First-principles data

formula & space group & system & method & remark & calculated band gap [eV] & measured \\
\hline
(11-20)-oriented rhombohedral Ni₃PdCo surface & R3m & 7.6 Å thick film & r²SCAN & - & 0.00 & - \\
monoclinic Ga₂In₄Te₃Se₃ & Cm & sheet, 1-layer slab & HSE06+D3 & - & 1.89 & - \\
(111)-oriented cubic Se surface & Pm-3m & 6.4 Å thick film & HSE06 & - & 0.00 & bulk Se (hexagonal tellurium structure): band gap 1.8 eV (298 K) \\
In₂Zr & - & (001) film, thickness t ≈ 14 Å & LDA (VWN) & - & 0.00 & - \\
orthorhombic Fe₂YAsP & Fmm2 & - & r²SCAN & - & 0.00 & - \\
monoclinic GaIn₃PAs₃ & Cm & - & HSE06 & - & 0.54 & - \\
Pb5SSe2Te2 & I4mm & - & HISS & - & 0.99 & - \\
orthorhombic CuYSrSTe₂ & Cmcm & - & rSCAN & - & 0.87 & - \\
monoclinic CuBa₂O₃ & C2/m & - & HSE12s & doubtful: a missing or small moment may come from starting with too little spin, or none & 0.00 & - \\
orthorhombic InMg₂PN₄ & Pmn2₁ & - & SCAN0 & - & 4.24 & - \\
(110)-oriented cubic BiAuCa₂ surface & Fm-3m & 10.6 Å thick film & HSE12 & - & 0.48 & - \\
orthorhombic AgCa₂ & Pnma & - & MVS & - & 0.00 & - \\